When the ligand transfer F* + BCl3 → Cl* + BFCl2, which hands Cl to a top Sc atom (originally bonded to 5 F) on 5-fold site on the ScF3(100) surface (A = 1.62 nm² per surface cell) is calculated with r²SCAN+rVV10, the Cl-Sc distance at the transition state (a bond that the reaction forms) is 2.81 Å, the B-F distance at the transition state (a bond that the reaction forms) is 1.36 Å, the B-Cl distance at the transition state (a bond that the reaction breaks) is 2.33 Å and the lower bound on the transition state's imaginary frequency is 137 cm-1.